Formula  Space group  Method  Remark  net magnetization [μB per atom]
Ba2Ag4Cd5  Fmmm  DFT (r2SCAN)  -  0.00
Al8CuLi7Rb16H48  C2/m  r2SCANh  -  0.00
Be8Si8Sb15P  C2  HSEsol  -  0.00
Pa2Pb2O7  Cc  DFT (r2SCAN)  -  0.00
Cr7PtMn16O32  P-1  hybrid DFT (HSE06)  the magnetic order is undecided  0.07
Sm2Pd2In  P4/mbm  DFT (r2SCAN)  4f moments left out  0.00
Al2BeSiP4  I-42m  DFT (r2SCAN)  -  0.00
Sc7Rh2Te2  Imm2  r2SCAN+rVV10  -  0.00